bixbyite indium oxide, Sc incorporated on the In sublattice, C2-symmetric In site, charge +2, no free-carrier scattering, 1e20 defects/cm³
functional: r2SCAN + T-matrix and Boltzmann transport
remark: this method missed its lab check on dopants that give free carriers; the defect's scattering is probably a little low
lattice thermal conductivity reduction at 300 K: 13 %
300 K thermal resistivity rise due to defects: 11 m K/kW

zinc oxide (ZnO), Cu incorporated on the Zn sublattice, charge +1, 2 unpaired electrons, no free-carrier scattering, 1e20 defects/cm³, averaged over directions
functional: r2SCAN + T-matrix and Boltzmann transport
remark: this method missed its lab check on dopants that give free carriers; the defect's scattering is probably a little low; leaves out scattering by the defect's spin or reorientation; the change in the bonds probably reaches beyond the atoms calculated; sensitive to a small gap between the defect's levels
lattice thermal conductivity reduction at 300 K: 18 %
300 K thermal resistivity rise due to defects: 4.6 m K/kW

indium gallium zinc oxide (ZnInGaO4) (R3m), Ca incorporated on the Zn sublattice, ordered model, neutral, 1e20 defects/cm³, averaged over directions
functional: r2SCAN + T-matrix and Boltzmann transport
remark: this method missed its lab check; the real, disordered material conducts heat much less well; probably a little high, from the phonon mesh
lattice thermal conductivity reduction at 300 K: 11 %
300 K thermal resistivity rise due to defects: 5.1 m K/kW

beta-silicon carbide, Cu incorporated on the C sublattice, charge +2, 1 unpaired electron, no free-carrier scattering, 1e20 defects/cm³
functional: PBEsol (partly with r2SCAN force constants) + T-matrix and Boltzmann transport
remark: the same calculation in r2SCAN missed its lab check on dopants that give free carriers; the defect's scattering is probably a little low; leaves out scattering by the defect's spin or reorientation; may not be converged in the phonon mesh; rough, as its electronic state depends on the k-points; sensitive to a small gap between the defect's levels
lattice thermal conductivity reduction at 300 K: 72 %
300 K thermal resistivity rise due to defects: 5.3 m K/kW